First-principles data

| crystal | case | functional | remark | result |
|---|---|---|---|---|
| aqueous cleavage of the Ga-N bond of [Ga(OH)3-NH2]⁻ (a cluster model of GaN in an alkali) by F⁻ | 1 M etchant, 3 more waters treated explicitly, bond from the metal to the incoming group forms first | r²SCAN-D4/SMD//B3LYP-D4 | this method missed its lab check; the change with temperature is unreliable; continuum solvation is poor at so high a charge; the metal has fewer neighbors than in many solids, so may react far more easily than its film; the metal may hold too few waters; ωB97M-V's barriers on metals are below measured ones | log10 k (Eyring, per bond, k in s⁻¹, 80 °C, 1 M etchant) 6.1 |
| O solute at the Cu Σ5(210)[001] STGB (fcc) | interstitial, 7.0 solute atoms/nm² | r2SCAN meta-GGA | - | min. O-Cu interatomic distance, d_min 1.94 Å; net atomic charge of the O solute from Bader analysis -1.09 e; normal expansion relative to the clean grain boundary 0.30 Å |
| a-Si3N4 slab terminated by NH2 (4.3 nm⁻²) and NH (4.3 nm⁻²) | reaction [C2H3O2]* + HfCp(NMe2)3 → NMe2* + [C2H3O2]Hf(C5H5)(NMe2)2 (HfCp(NMe2)3 = (cyclopentadienyl)tris(dimethylamido)hafnium) at a full inhibitor layer of acetic acid (bound by AcOH + NH2* → C2H3O2* + NH3; 4.3 per nm²), A = 1.16 nm², P = 10 Pa | transition-state theory on ωB97M-V//r²SCAN+rVV10 | not checked against measurements; a higher saddle may lie on the way; its edge-sharing tetrahedra may be unusually reactive; one patch of a glass that a learned potential made; the slab has a lower form; with estimated vibrations | log10 of net reaction events per site per second at 150 °C, disregarding competing reactions -29.4; log10 of net reaction events per site per second at 250 °C, disregarding competing reactions -24.6; log10 of net reaction events per site per second at 350 °C, disregarding competing reactions -21.3 |
| single V atom on unsupported 1H-phase WS2 monolayer with one W atom removed | at its most stable site | r²SCAN+rVV10 | - | perpendicular distance from the mid-plane of the sheet 0.00 Å; q_Bader(V) 1.46 e; local magnetic moment on the V atom from Hirshfeld partitioning 0.46 μ_B; net spin moment 1 μ_B; shortest vanadium–sulfur distance 2.35 Å; shortest vanadium–tungsten distance 3.15 Å |
| free-standing Hf0.5Zr0.5O2 slab (parent phase: tetragonal P42/nmc, orientation: (001), cation layers: 6) | alternating Hf/Zr planes, NH replacing O at a coverage of 2 per 26 Å² per side, indexed to a 3.6 × 3.6 × 5.2 Å cell | HSE06 on r²SCAN+rVV10 geometries | not checked against measurements; it may have no barrier to the lower form; sensitive to the arrangement of H; only metastable | absolute difference in E_vac between the top and bottom surfaces 0.00 eV; ionization energy shift with respect to the bare film (referenced to the bulk band edge, average of both faces) -1.84 eV |
| wurtzite Al0.67Sc0.33N in which Zn replaces 4.17% of the cations and O replaces 4.17% of the anions | fully relaxed, single Al30Sc16Zn2N46O2 SQS | r²SCAN+rVV10 | this method missed its lab check | ε∞ perpendicular to c 4.97; electronic contribution-only relative permittivity ε∞,33, 3 ∥ c 5.26 |
| amorphous Ga-Zn-O with Ga:Zn = 1:2 | Zn atom (bonded to 4 O at 1.94 to 2.02 Å) (the 3rd highest in coupling of 3 such), defect-free quenched configuration #2 | r2SCAN meta-GGA | such values missed their lab check; a learned potential made the glass | ⁶⁷Zn quadrupole coupling constant (C_Q) -18.5 MHz; quadrupole asymmetry parameter η 0.42 |
| isolated system of one neutral magnesium atom and one neutral tin atom | lowest-energy state found, classical scattering from the repulsive branch, Mg incident on Sn at rest, as a function of laboratory energy | scalar-relativistic r²SCAN | not checked against measurements | nuclear stopping cross section per target atom at a projectile energy of 120 eV 128 eV Å²; nuclear stopping cross section per target atom at a projectile energy of 361 eV 231 eV Å²; nuclear stopping cross section per target atom at a projectile energy of 1205 eV 380 eV Å²; nuclear stopping cross section per target atom at a projectile energy of 3614 eV 540 eV Å² |
| oxidative addition of CH4 to Rh(acac)(CO) to form RhH(acac)(CH3)(CO) in the gas phase | acac: acetylacetonate | ωB97X-D3(BJ) | - | first reactant's Hirshfeld charge on rhodium 0.26 e; C–H interatomic distance for the bond undergoing reaction in the second reactant 1.10 Å; MBO of the reacting C–H bond in reactant 2 1.00; charge on the carbon centre in the second reactant by Hirshfeld partitioning -0.17 e |
| Rh(110) slab with a single Ni-for-Rh substitution at 5.2 Å depth | - | r²SCAN+rVV10 on rescaled rev-vdW-DF2 geometries | the same calculation in rev-vdW-DF2 missed its lab check on pure metals | substitutional defect formation energy E_f (μ_Ni from ferromagnetic bulk Ni, μ_Rh from bulk Rh) 0.21 eV |
| hydroxylated monoclinic ZrO2(-111), with 4.5 bridging OH per nm² | reaction O-H* + Si(nPr)(OMe)3 → O-Si(nPr)(OMe)2* + MeOH (Si(nPr)(OMe)3 = trimethoxy(propyl)silane), 1.33 nm² cell, gas at 10 Pa | transition-state theory on rev-vdW-DF2//r²SCAN+rVV10 | not checked against measurements | Ea,des of the gaseous product at 250 °C (Arrhenius) 0.74 eV; log10 of the rate coefficient for desorption of the gaseous product in s⁻¹ at 250 °C 9.6 |
| the gas-phase reaction SiCl3(NEt2) → SiCl3 + NEt2 | - | ωB97M(2)//PBE0-D3(BJ) | not checked against measurements | enthalpy of bond dissociation at 298 K 414.8 kJ mol⁻¹ |
| Co(0001) (clean surface) | ordered monolayer of the thiol C11H24S (R-SH → RS* + ½ H2, R = undecyl), grafting density 5.44 molecules/nm², 2 per simulation cell | optB88-vdW on rev-vdW-DF2 geometries | this kind of calculation missed its lab check; such changes were mostly too negative; noisy by about 0.05 eV | work function shift ΔΦ on coating -1.68 eV |
| single Zn-for-Si substitution 3.0 Å under the mixed Co–Si termination of CoSi(100) | - | BEEF-vdW on rescaled rev-vdW-DF2 geometries | the same calculation in rev-vdW-DF2 missed its lab check on pure metals; the clean slab may be magnetic | Zn_Si defect formation energy with chemical potentials from solid Zn and solid Si 1.27 eV |
| CHCCH adsorbed on Ni/Si-terminated NiSi(111) | - | rev-vdW-DF2 | - | q_Bader(ads) -2.53 e; change in work function due to adsorption of one adsorbate per 1.16 nm² -0.31 eV; upper end of the adsorbate's harmonic vibrational spectrum 3050 cm⁻¹ |
| cubic diamond (C) | point defect As_C, +1 charge state, 1 × 10²⁰ defects per cm³, excluding phonon scattering by free carriers | r²SCAN + T-matrix and Boltzmann transport | this method missed its lab check on dopants that give free carriers | κ_lat at 300 K with the defects modeled as pure mass disorder 598 W/(m K); lattice thermal conductivity κL at 300 K including only the force-constant perturbation of the defect 1300 W/(m K) |